α-cristobalite SiO2(101) slab with 4.9 single Si–OH groups per square nanometer of surface, reaction O-WF5* + H2S → O-WF4(SH)* + HF (co-reactant's ligand exchange; following O-H* + WF6 → O-WF5* + HF; the grafted W is bonded to one O of the surface), simulation box cross-sectional area: 1.63 nm2 / transition-state theory on rev-vdW-DF2//r2SCAN+rVV10 (remark: r2SCAN+rVV10 missed its lab check on barriers; a higher saddle may lie on the way) / log10 k for the surface reaction of the adsorbed reactant (k in s⁻¹, 300 °C) 0.8 / log10 k for the surface reaction of the adsorbed reactant (k in s⁻¹, 400 °C) 2.0